DFT results

Formula  Space group  System  Functional  Remark  Result
HfTa4Mo  Amm2  -  r2SCAN  -  volume 18.2 Å³ per atom
Al5 Ti1 Zn2  C2/m, No. 12  -2% biaxial strain in the (010) plane  r2SCAN  -  density of states within about 0.2 eV of the Fermi level 0.318 states/eV per atom; energy relative to the unstrained cell 8.238 meV/atom; mean in-plane stress, positive in tension -4.265 GPa
ordered PbZn0.5Hg0.5Te2  P2/m, No. 10  -  r2SCAN  -  density of states within about 0.2 eV of the Fermi level 0.227 states/eV per atom
TaW2Pt  Fm-3m  -  EAM (force field)  without LO-TO splitting  top optical phonon 177 cm⁻¹
C4H2N10O7  Pc, No. 7  -  rVV10  doubtful  mean electron mass 7.78 electron masses
FeSi-type RuGe  -  +1.5% uniaxial strain along [001]  r2SCAN  -  density 10.03 g/cm³; mean distance to the nearest neighbour 2.453 Å; shortest distance from Ru to its first shell of neighbours 2.453 Å; longest distance from Ru to its first shell of neighbours 2.985 Å; mean transverse strain -0.541 %
NaLiAuF6  P-31c  -  SevenNet-l3i5 (machine-learned potential)  -  volume 13.8 Å³ per atom
BaAg2  Imma  on the lattice of BaZn2  HLE17  -  computed band gap 0.00 eV
BaSrZnP2  Cmc21  -  SevenNet-l3i5 (machine-learned potential)  -  lowest optical phonon at the zone centre (negative if imaginary) 53.96 cm⁻¹
Ca1 Mg5 Se6  C2/m, No. 12  -  PET-MAD-S 1.6 (machine-learned potential)  without LO-TO splitting  top optical phonon 325 cm⁻¹
Al4 As1 Bi5 Ga2  P3m1, No. 156  -  PBEsol  -  shear modulus (Hill average) 21.86 GPa; Young's modulus (Hill average) 56.54 GPa; elastic constant C11 77.59 GPa; elastic constant C12 32.93 GPa; elastic constant C13 26.27 GPa; elastic constant C33 84.34 GPa
ordered Mg0.375Zn0.625S0.75Se0.25  P3m1, No. 156  -  PBEsol  -  mean electron mass 0.19 electron masses
T′-lanthanum copper oxide  -  -  WC  -  density of states within about 0.2 eV of the Fermi level 0.124 states/eV per atom
LiH3N3C3S3Cl  R3m, No. 160  -  PBEsol  doubtful: the cell is unstable against strain in DFT  elastic constant C11 14.03 GPa; elastic constant C12 48.75 GPa; elastic constant C13 5.03 GPa; elastic constant C33 15.23 GPa; elastic constant C44 -0.98 GPa
ordered MgS0.2Se0.2Te0.6  R3m, No. 160  -2.4% uniaxial strain along [1-100]  HSE06  -  computed smallest direct gap 2.385 eV; energy relative to the unstrained cell 2.334 meV/atom; uniaxial stress, positive in tension -1.011 GPa
Fe2 Ni3 Pd3  Pmmm, No. 47  -  PBEsol+SOC  -  net moment 1.15 μB per atom
Al1 Ga4 N6 P1  R3, No. 146  on the lattice of Ga4AlBN6  HSE06  -  computed band gap 2.58 eV
Hg1 Pb1 Se6 Sn4  P2/m, No. 10  +1% biaxial strain in the (010) plane  MACE-MPA-0 (machine-learned potential)  -  energy relative to the unstrained cell 1.022 meV/atom; mean in-plane stress, positive in tension 0.595 GPa
Al1 Co1 Ir1  F-43m, No. 216  spins up-up-down  PBEsol  -  mean distance to the nearest neighbour 2.469 Å
Be1 Hg2 S1 Se2  Imm2, No. 44  -  PET-OMAD-S (machine-learned potential)  -  shear modulus (Hill average) 23.35 GPa; Young's modulus (Hill average) 62.14 GPa; Poisson's ratio (Hill average) 0.331; longitudinal speed of sound in a polycrystal 3.581 km/s; transverse speed of sound in a polycrystal 1.801 km/s; elastic Debye temperature 211.2 K
C3 Cr2 V2  C2/m, No. 12  -  r2SCAN  -  energy of formation -0.32 eV per atom
Cl6 Cu1 Ni1 Rb2  P-3m1, No. 164  -  PBEsol  -  density of states within about 0.2 eV of the Fermi level 0.741 states/eV per atom; spin polarisation near the Fermi level -17.47 %; largest spin moment on one atom 1.304 μB
C18H12N4  P-1, No. 2  +1.5% biaxial strain in the (001) plane  DD-r2SCANH  -  computed band gap 3.33 eV
cobalt metastannate  R-3, No. 148  -1% uniaxial strain along [0001]  HSE06  -  mean transverse strain 0.222 %